DFT results

Within r²SCAN+rVV10 on rev-vdW-DF2 geometries, an ordered monolayer of the phosphonic acid C2H7O3P (R-PO(OH)2 → RPO3H* + ½ H2, R = ethyl) on clean NiAl(110) surface (areal density 4.33 nm⁻², 1-molecule supercell) (remark: not checked against measurements) is found to have a reaction energy per molecule (from the uncoated surface and the gas, negative if favourable) of -2.47 eV and a work function of the uncoated surface of 4.90 eV.
An ordered monolayer of the thiol C11H24S (R-SH → RS* + H*, R = undecyl, H* on a surface anion) on bare rutile SnO2(110) (4.66 molecules per nm², 2 per cell) was studied in r²SCAN+rVV10 on rev-vdW-DF2 geometries (remark: not checked against measurements; sensitive to the slab's thickness), where its reaction energy per molecule (from the uncoated surface and the gas, negative if favourable) equals -2.23 eV.
An ordered monolayer of the thiol C6H6S (R-SH → RS* + H*, R = phenyl, H* on a surface anion) on pristine (110) surface of rutile TiO2 (areal density 5.23 nm⁻², 2-molecule supercell) was studied in BEEF-vdW on rev-vdW-DF2 geometries (remark: not checked against measurements; sensitive to the slab's thickness; not every molecule is bonded to the surface; protons moved, so the layer isn't quite the equation's product), where its reaction energy per molecule (from the uncoated surface and the gas, negative if favourable) equals -0.59 eV.
Within r²SCAN+rVV10 on rev-vdW-DF2 geometries, an ordered monolayer of the phosphonic acid C11H25O3P (R-PO(OH)2 → RPO3H* + ½ H2, R = undecyl) on unmodified gold (111) (areal density 4.58 nm⁻², 1-molecule supercell) (remark: not checked against measurements; without the herringbone reconstruction) is found to have a reaction energy per molecule (from the uncoated surface and the gas, negative if favourable) of -1.46 eV and a work function of the uncoated surface of 5.25 eV.
Within optB88-vdW on rev-vdW-DF2 geometries, an ordered monolayer of the alcohol C8H18O (R-OH → RO* + ½ H2, R = octyl) on unmodified copper (100) (areal density 5.26 nm⁻², 2-molecule supercell) (remark: not checked against measurements) is found to have a reaction energy per molecule (from the uncoated surface and the gas, negative if favourable) of -1.36 eV.
Within rev-vdW-DF2, an ordered monolayer of the carboxylic acid C12H24O2 (R-COOH → RCOO* + H*, R = undecyl, H* on a surface anion) on bare AlN(10-10) (4.32 molecules per nm², 2 per cell) (remark: not checked against measurements) is found to have a reaction energy per molecule (from the uncoated surface and the gas, negative if favourable) of -4.77 eV and a reaction energy per area (from the uncoated surface and the gas, negative if favourable) of -20.6 eV/nm².
Within r²SCAN+rVV10 on rev-vdW-DF2 geometries, an ordered monolayer of the sulfonic acid C18H38O3S (R-SO3H → RSO3* + H*, R = octadecyl, H* on a surface anion) on bare tetragonal SrTiO3(001), SrO-ended (2.2 molecules per nm², 2 per cell) (remark: not checked against measurements) is found to have a reaction energy per molecule (from the uncoated surface and the gas, negative if favourable) of -4.56 eV.
Within optB88-vdW on rev-vdW-DF2 geometries, an ordered monolayer of C6H6O (R-OH → RO* + ½ H2, R = phenyl) on unmodified molybdenum (110) (areal density 4.77 nm⁻², 2-molecule supercell) (remark: not checked against measurements) is found to have a reaction energy per molecule (from the uncoated surface and the gas, negative if favourable) of -2.17 eV.
An ordered monolayer of the phosphonic acid C8H19O3P (R-PO(OH)2 → RPO3H* + ½ H2, R = octyl) on bare β-Mo2N(001) (3.69 molecules per nm², 2 per cell) was studied in r²SCAN+rVV10 on rev-vdW-DF2 geometries (remark: not checked against measurements; r2SCAN+rVV10's magnetism here may be an artefact; the uncoated surface has a lower, rebuilt form; protons moved, so the layer isn't quite the equation's product), where its reaction energy per molecule (from the uncoated surface and the gas, negative if favourable) equals -4.03 eV.
An ordered monolayer of the sulfonic acid C18H38O3S (R-SO3H → RSO3* + ½ H2, R = octadecyl) on unmodified rhodium (111) (areal density 4.02 nm⁻², 1-molecule supercell) was studied in optB88-vdW on rev-vdW-DF2 geometries (remark: not checked against measurements), where its reaction energy per molecule (from the uncoated surface and the gas, negative if favourable) equals -3.32 eV.
Within optB88-vdW on rev-vdW-DF2 geometries, an ordered monolayer of the sulfonic acid C4H10O3S (R-SO3H → RSO3* + H*, R = butyl, H* on a surface anion) on clean RuO2(110) surface (areal density 5.1 nm⁻², 2-molecule supercell) (remark: not checked against measurements; r2SCAN+rVV10's magnetism here may be an artefact; not every molecule is bonded to the surface; without spin, though the layer may be magnetic) is found to have a reaction energy per molecule (from the uncoated surface and the gas, negative if favourable) of -2.39 eV.
An ordered monolayer of the thiol C12H10S (R-SH → RS* + ½ H2, R = biphenyl-4-yl) on bare RuAl(110) (3.19 molecules per nm², 2 per cell) was studied in BEEF-vdW on rev-vdW-DF2 geometries (remark: not checked against measurements; r2SCAN+rVV10's magnetism here may be an artefact; a ring has leant over, and binds through its carbons), where its reaction energy per molecule (from the uncoated surface and the gas, negative if favourable) equals -2.04 eV.
Within rev-vdW-DF2, an ordered monolayer of the sulfonic acid C10H5F17O3S (R-SO3H → RSO3* + H*, R = 1H,1H,2H,2H-perfluorodecyl, H* on a surface anion) on bare α-Al2O3(1-102) (2.74 molecules per nm², 2 per cell) (remark: not checked against measurements) is found to have a reaction energy per molecule (from the uncoated surface and the gas, negative if favourable) of -4.00 eV and a reaction energy per area (from the uncoated surface and the gas, negative if favourable) of -11.0 eV/nm².
Within optB88-vdW on rev-vdW-DF2 geometries, an ordered monolayer of the phosphonic acid C12H27O3P (R-PO(OH)2 → RPO3H* + ½ H2, R = dodecyl) on unmodified niobium (110) (areal density 4.34 nm⁻², 1-molecule supercell) (remark: not checked against measurements) is found to have a reaction energy per molecule (from the uncoated surface and the gas, negative if favourable) of -4.51 eV.
Within optB88-vdW on rev-vdW-DF2 geometries, an ordered monolayer of the amine C4H11N (R-NH2 → RNH2*, R = butyl) on unmodified ZrO2(001) in the monoclinic phase (areal density 3.73 nm⁻², 1-molecule supercell) (remark: not checked against measurements; the surface may rebuild to a lower form) is found to have a reaction energy per molecule (from the uncoated surface and the gas, negative if favourable) of -1.89 eV.
Within optB88-vdW on rev-vdW-DF2 geometries, an ordered monolayer of the thiol C6H5F9S (R-SH → RS* + H*, R = 1H,1H,2H,2H-perfluorohexyl, H* on a surface anion) on bare w-ZnO(10-10) (areal density 2.39 nm⁻², 2-molecule supercell) (remark: not checked against measurements) is found to have a reaction energy per molecule (from the uncoated surface and the gas, negative if favourable) of -2.70 eV.
An ordered monolayer of the phosphonic acid C11H25O4P (R-PO(OH)2 → RPO3H* + ½ H2, R = 11-hydroxyundecyl) on clean TiN(100) surface (areal density 3.74 nm⁻², 1-molecule supercell) was studied in BEEF-vdW on rev-vdW-DF2 geometries (remark: not checked against measurements), where its reaction energy per molecule (from the uncoated surface and the gas, negative if favourable) equals -3.35 eV and its work function of the uncoated surface equals 3.15 eV.
An ordered monolayer of the thiol C6H6S (R-SH → RS* + ½ H2, R = phenyl) on unmodified aluminum (111) (areal density 3.63 nm⁻², 1-molecule supercell) was studied in rev-vdW-DF2 (remark: not checked against measurements; a thicker slab binds a little more weakly), where its reaction energy per molecule (from the uncoated surface and the gas, negative if favourable) equals -1.44 eV and its reaction energy per area (from the uncoated surface and the gas, negative if favourable) equals -5.2 eV/nm².
An ordered monolayer of the carboxylic acid C7H5F9O2 (R-COOH → RCOO* + ½ H2, R = 1H,1H,2H,2H-perfluorohexyl) on unmodified platinum (111) (areal density 3.75 nm⁻², 1-molecule supercell) was studied in rev-vdW-DF2 (remark: not checked against measurements), where its reaction energy per molecule (from the uncoated surface and the gas, negative if favourable) equals -0.62 eV, its reaction energy per area (from the uncoated surface and the gas, negative if favourable) equals -2.3 eV/nm² and its work function of the uncoated surface equals 5.97 eV.
An ordered monolayer of the phosphonic acid C6H6F9O3P (R-PO(OH)2 → RPO3H* + ½ H2, R = 1H,1H,2H,2H-perfluorohexyl) on bare Ir(111) (2.24 molecules per nm², 1 per cell) was studied in BEEF-vdW on rev-vdW-DF2 geometries (remark: not checked against measurements; a thicker slab probably binds a little more strongly), where its reaction energy per molecule (from the uncoated surface and the gas, negative if favourable) equals -1.00 eV.
An ordered monolayer of the silanetriol C12H25F3O3Si (O-H* + R-Si(OH)3 → O-Si(OH)2R* + H2O, R = 12,12,12-trifluorododecyl) on 4H-polytype SiC(0001) with every topmost Si atom bearing one OH (areal density 4.88 nm⁻², 2-molecule supercell) was studied in rev-vdW-DF2 (remark: not checked against measurements; on the hexagonally stacked one of this polytype's two terraces; the silanes aren't cross-linked), where its reaction energy per molecule (from the uncoated surface and the gas, negative if favourable) equals -0.66 eV and its reaction energy per area (from the uncoated surface and the gas, negative if favourable) equals -3.2 eV/nm².
Within optB88-vdW on rev-vdW-DF2 geometries, an ordered monolayer of the thiol C10H5F17S (R-SH → RS* + H*, R = 1H,1H,2H,2H-perfluorodecyl, H* on a surface anion) on adsorbate-free β-phase Ga2O3(010) (areal density 1.46 nm⁻², 1-molecule supercell) (remark: not checked against measurements; the uncoated surface has a lower, rebuilt form) is found to have a reaction energy per molecule (from the uncoated surface and the gas, negative if favourable) of -3.94 eV.
An ordered monolayer of the thiol C10H5F17S (R-SH → RS* + ½ H2, R = 1H,1H,2H,2H-perfluorodecyl) on clean θ-TaN(0001) slab terminated in Ta (areal density 3.36 nm⁻², 1-molecule supercell) was studied in rev-vdW-DF2 (remark: not checked against measurements; the uncoated surface has a lower, rebuilt form), where its reaction energy per molecule (from the uncoated surface and the gas, negative if favourable) equals -3.58 eV and its reaction energy per area (from the uncoated surface and the gas, negative if favourable) equals -12.0 eV/nm².
An ordered monolayer of the carboxylic acid C13H23F3O2 (R-COOH → RCOO* + H*, R = 12,12,12-trifluorododecyl, H* on a surface anion) on clean GaN(10-10) surface (areal density 2.43 nm⁻², 2-molecule supercell) was studied in optB88-vdW on rev-vdW-DF2 geometries (remark: not checked against measurements), where its reaction energy per molecule (from the uncoated surface and the gas, negative if favourable) equals -4.83 eV.